At the PBEsol level, Fe5Mn6Ge (space group Immm) (remark: doubtful) shows a formation energy from the elements of -0.1 eV/atom. At the r2SCAN level, Hf3 Mg5 (space group I4/mmm, tetragonal) shows a formation energy from the elements of 0.2 eV/atom. At the BEEF-vdW level, Ge2 In2 Ti1 V3 (space group P3m1, trigonal) shows a formation energy from the elements of 0.2 eV/atom. According to r2SCAN, Co1 Fe1 Si1 Ti1 (space group P4_222, tetragonal) (remark: doubtful: it includes the strain energy of another functional's geometry) has a formation energy from the elements of -0.4 eV/atom. According to PBEsol, Cs2 Rb1 S2 Se2 Ta1 (space group Ccc2, orthorhombic) has a formation energy from the elements of -1.2 eV/atom. According to PET-MAD-S 1.6 (machine-learned potential), As2 La4 Ta1 Te1 (space group P2/m, monoclinic) has a formation energy from the elements of -0.9 eV/atom. According to RPA@r²SCAN, Sr2Au2Bi (space group Immm) has a formation energy from the elements of -0.8 eV/atom. At the PET-MAD-S 1.6 (machine-learned potential) level, BaZnIn6 (space group P4/mmm) shows a formation energy from the elements of -0.3 eV/atom. At the r2SCAN level, Ir1 Pt2 Sc4 Zn1 (space group R-3m, rhombohedral) shows a formation energy from the elements of -1.1 eV/atom. According to rSCAN, Ge4SiC (space group P3m1) (remark: doubtful: it includes the strain energy of another functional's geometry) has a formation energy from the elements of 0.4 eV/atom. At the LDA level, ordered TiSe1.5Te0.5 (space group R3m, rhombohedral) (remark: doubtful: it includes the strain energy of another functional's geometry) shows a formation energy from the elements of -0.9 eV/atom. At the LAK level, Fe5 Mn1 Ni2 (space group I4/mmm, tetragonal) (remark: doubtful: it includes the strain energy of another functional's geometry) shows a formation energy from the elements of 0.1 eV/atom. At the r2SCAN level, RuPd4CoSi3 (space group Amm2) shows a formation energy from the elements of -0.5 eV/atom. According to LDA, CdZn3S3Se (space group P3m1) has a formation energy from the elements of -0.8 eV/atom. According to PBEsol, Bi1 Cu6 In2 Sb1 (space group P-6m2, hexagonal) has a formation energy from the elements of 0.2 eV/atom. At the r2SCAN level, Ga1 Hg1 Ir2 (space group Fm-3m, cubic) shows a formation energy from the elements of 0.2 eV/atom. According to HSE06, Mo1 Nb5 (space group P-3m1, trigonal) has a formation energy from the elements of 0.0 eV/atom. At the PBEsol level, Ga4 La3 (space group Immm, orthorhombic) shows a formation energy from the elements of -0.6 eV/atom. According to r2SCAN, H2 Hf1 Te2 (space group C2/m, monoclinic) (remark: doubtful: it includes the strain energy of another functional's geometry) has a formation energy from the elements of -0.6 eV/atom. According to LDA, Ca2 H4 Pd1 (space group I4/mmm, tetragonal) has a formation energy from the elements of -0.7 eV/atom. At the PET-OMAD-S+D3(BJ) (machine-learned potential) level, Cl5 H1 Si2 (space group P2_1/c, monoclinic) shows a formation energy from the elements of -1.0 eV/atom. According to GAM, Al2 As3 B5 N4 (space group Imm2, orthorhombic) (remark: doubtful: it includes the strain energy of another functional's geometry) has a formation energy from the elements of 0.3 eV/atom. According to r²SCAN+SOC, Al1 Ta1 Ti2 (space group P4/mmm, tetragonal) (remark: doubtful: it includes the strain energy of another functional's geometry) has a formation energy from the elements of -0.2 eV/atom. According to LDA, Ba1 Hg1 Sn1 Sr1 (space group F-43m, cubic) has a formation energy from the elements of -0.7 eV/atom. At the PET-OMat-S (machine-learned potential) level, Hf2FePdP2 (space group P-4m2) shows a formation energy from the elements of -0.8 eV/atom. According to LDA, Ir2NiCuAl4 (space group Amm2) (remark: doubtful: it includes the strain energy of another functional's geometry) has a formation energy from the elements of -0.7 eV/atom. At the r²SCAN+SOC level, Zr3TiSb4 (space group P-6m2) (P-6m2 order with 50% unlike pairs) (remark: doubtful: it includes the strain energy of another functional's geometry) shows a formation energy from the elements of -0.7 eV/atom. At the PBEsol level, Cs1 Cu2 H3 O10 S2 (space group C2/m, monoclinic) shows a formation energy from the elements of -1.3 eV/atom. At the LDA level, Hf1 N1 O2 Sc1 (space group I2_12_12_1, orthorhombic) (remark: doubtful: it includes the strain energy of another functional's geometry) shows a formation energy from the elements of -3.3 eV/atom. According to AM05, Mg1 P2 Tl2 (space group P6_3/mmc, hexagonal) has a formation energy from the elements of 0.0 eV/atom. According to PET-OMat-S (machine-learned potential), Ga2 S1 Se2 (space group Cc, monoclinic) has a formation energy from the elements of -0.6 eV/atom. According to PBEsol, ordered NbMn2Ge0.5Si0.5 (space group P4/mmm, tetragonal) has a formation energy from the elements of -0.2 eV/atom.